Computed values

Q: What does Boltzmann equation in PET-MAD, on a structure that the potential relaxed and DFT didn't give for K₂ZnV₂O₇ (P4₂/mnm) (temperature: 300)?
A: The mean width of the phonons, as a share of their frequency, at 300 K by the Boltzmann equation in a learned potential is 11.82 %.

Q: What does Boltzmann equation in PET-MAD, on a structure that the potential relaxed and DFT didn't give for Cs₄SnO₄ (P2₁/c) (temperature: 300)?
A: The mean width of the phonons, as a share of their frequency, at 300 K by the Boltzmann equation in a learned potential is 8.70 %.

Task: estimate the Boltzmann equation in PET-OMat, on a structure that the potential relaxed and DFT didn't result for Mg₇NiO₈ (R3̄m) (temperature: 300).
Answer: mean width of the phonons, as a share of their frequency, at 300 K by the Boltzmann equation in a learned potential 1.01 %, share of the heat-carrying phonons' scattering that is by four-phonon collisions at 300 K by the Boltzmann equation in a learned potential 10.2 % and free path beyond which half of the heat is carried at 300 K by the Boltzmann equation in a learned potential 13.5 nm

Task: estimate the Boltzmann equation in PET-MAD, on a structure that the potential relaxed and DFT didn't result for CdGe₈Se₂ (P3̄m1) (temperature: 300).
Answer: mean width of the phonons, as a share of their frequency, at 300 K by the Boltzmann equation in a learned potential 2.10 %, share of the lattice thermal conductivity that is tunnelling between modes at 300 K by the Boltzmann equation in a learned potential 3.04 %, share of the heat-carrying phonons' scattering that is by four-phonon collisions at 300 K by the Boltzmann equation in a learned potential 12.8 % and free path beyond which half of the heat is carried at 300 K by the Boltzmann equation in a learned potential 34.5 nm

Q: What does Boltzmann equation in PET-OMat, on a structure that the potential relaxed and DFT didn't give for CaFeN (P4₂/mmc) (temperature: 300)?
A: The mean width of the phonons, as a share of their frequency, at 300 K by the Boltzmann equation in a learned potential is 1.71 %, the share of the lattice thermal conductivity that is tunnelling between modes at 300 K by the Boltzmann equation in a learned potential is 3.68 %, the share of the heat-carrying phonons' scattering that is by four-phonon collisions at 300 K by the Boltzmann equation in a learned potential is 8.5 % and the free path beyond which half of the heat is carried at 300 K by the Boltzmann equation in a learned potential is 12.1 nm.

Q: What does Boltzmann equation in PET-MAD, on a structure that the potential relaxed and DFT didn't give for Cu₂MoO₄ (R3̄) (temperature: 300)?
A: The mean width of the phonons, as a share of their frequency, at 300 K by the Boltzmann equation in a learned potential is 23.19 %.

Q: What does Boltzmann equation in PET-MAD, on a structure that the potential relaxed and DFT didn't give for KCaCrO4F (P21/c) (temperature: 300)?
A: The mean width of the phonons, as a share of their frequency, at 300 K by the Boltzmann equation in a learned potential is 15.67 %.

Task: estimate the Boltzmann equation in PET-MAD, on a structure that the potential relaxed and DFT didn't result for Rb₃CuGeS₄ (P2₁2₁2₁) (temperature: 300).
Answer: mean width of the phonons, as a share of their frequency, at 300 K by the Boltzmann equation in a learned potential 11.55 %

Q: What does Boltzmann equation in PET-OMat, on a structure that the potential relaxed and DFT didn't give for Sr2Pb6NiSi6O21 (R-3c) (temperature: 300)?
A: The mean width of the phonons, as a share of their frequency, at 300 K by the Boltzmann equation in a learned potential is 8.60 %.

Q: What does Boltzmann equation in PET-MAD, on a structure that the potential relaxed and DFT didn't give for MgZn₂As₂ (I4₁/acd) (temperature: 300)?
A: The mean width of the phonons, as a share of their frequency, at 300 K by the Boltzmann equation in a learned potential is 8.67 %.

Task: estimate the Boltzmann equation in PET-MAD, on a structure that the potential relaxed and DFT didn't result for Cs₂MgSnTe₄ (C2/c) (temperature: 300).
Answer: mean width of the phonons, as a share of their frequency, at 300 K by the Boltzmann equation in a learned potential 9.01 %

Q: What does Boltzmann equation in PET-MAD, on a structure that the potential relaxed and DFT didn't give for K2MgSiO4 (Pca21) (temperature: 300)?
A: The mean width of the phonons, as a share of their frequency, at 300 K by the Boltzmann equation in a learned potential is 14.10 %.

Q: What does Boltzmann equation in PET-MAD, on a structure that the potential relaxed and DFT didn't give for Cs₂SnTe₃ (P2₁/c) (temperature: 300)?
A: The mean width of the phonons, as a share of their frequency, at 300 K by the Boltzmann equation in a learned potential is 8.27 %.

Q: What does Boltzmann equation in PET-MAD, on a structure that the potential relaxed and DFT didn't give for strontium dioxide (I4/mmm) (temperature: 300)?
A: The mean width of the phonons, as a share of their frequency, at 300 K by the Boltzmann equation in a learned potential is 39.78 %.

Q: What does Boltzmann equation in PET-OMat, on a structure that the potential relaxed and DFT didn't give for Ba₂SrDy₂Zn₂P₂O₅ (Cmc2₁) (temperature: 300)?
A: The mean width of the phonons, as a share of their frequency, at 300 K by the Boltzmann equation in a learned potential is 9.90 %.

Q: What does Boltzmann equation in PET-MAD, on a structure that the potential relaxed and DFT didn't give for Pb₃SeS₂ (P3̄m1) (temperature: 300)?
A: The mean width of the phonons, as a share of their frequency, at 300 K by the Boltzmann equation in a learned potential is 12.48 %.

Q: What does Boltzmann equation in PET-MAD, on a structure that the potential relaxed and DFT didn't give for Tl₂PbS₂ (R3̄m) (temperature: 300)?
A: The mean width of the phonons, as a share of their frequency, at 300 K by the Boltzmann equation in a learned potential is 9.13 %.

Task: estimate the Boltzmann equation in PET-OMat, on a structure that the potential relaxed and DFT didn't result for Fe₄Sb₂O₉ (Pbam) (temperature: 300).
Answer: mean width of the phonons, as a share of their frequency, at 300 K by the Boltzmann equation in a learned potential 2.10 %, share of the lattice thermal conductivity that is tunnelling between modes at 300 K by the Boltzmann equation in a learned potential 9.00 %, share of the heat-carrying phonons' scattering that is by four-phonon collisions at 300 K by the Boltzmann equation in a learned potential 8.0 % and free path beyond which half of the heat is carried at 300 K by the Boltzmann equation in a learned potential 50.5 nm

Q: What does Boltzmann equation in PET-MAD, on a structure that the potential relaxed and DFT didn't give for ThTe₂O₆ (P2₁/c) (temperature: 300)?
A: The mean width of the phonons, as a share of their frequency, at 300 K by the Boltzmann equation in a learned potential is 21.30 %.

Q: What does Boltzmann equation in PET-MAD, on a structure that the potential relaxed and DFT didn't give for KBi (P2₁/c) (temperature: 300)?
A: The mean width of the phonons, as a share of their frequency, at 300 K by the Boltzmann equation in a learned potential is 4.38 %.

Task: estimate the Boltzmann equation in PET-OMat, on a structure that the potential relaxed and DFT didn't result for Ni2GeO4 (Pnma) (temperature: 300).
Answer: mean width of the phonons, as a share of their frequency, at 300 K by the Boltzmann equation in a learned potential 1.79 %, share of the lattice thermal conductivity that is tunnelling between modes at 300 K by the Boltzmann equation in a learned potential 4.33 %, share of the heat-carrying phonons' scattering that is by four-phonon collisions at 300 K by the Boltzmann equation in a learned potential 4.4 % and free path beyond which half of the heat is carried at 300 K by the Boltzmann equation in a learned potential 45.7 nm

Task: estimate the Boltzmann equation in PET-MAD, on a structure that the potential relaxed and DFT didn't result for K₂Zn₅Sb₄ (Cmcm) (temperature: 300).
Answer: mean width of the phonons, as a share of their frequency, at 300 K by the Boltzmann equation in a learned potential 8.86 %

Task: estimate the Boltzmann equation in PET-MAD, on a structure that the potential relaxed and DFT didn't result for PbLuCuSe₃ (Pnma) (temperature: 300).
Answer: mean width of the phonons, as a share of their frequency, at 300 K by the Boltzmann equation in a learned potential 8.22 %

Task: estimate the Boltzmann equation in PET-MAD, on a structure that the potential relaxed and DFT didn't result for Rb₄CuCdSnSb (Pmma) (temperature: 300).
Answer: mean width of the phonons, as a share of their frequency, at 300 K by the Boltzmann equation in a learned potential 5.98 %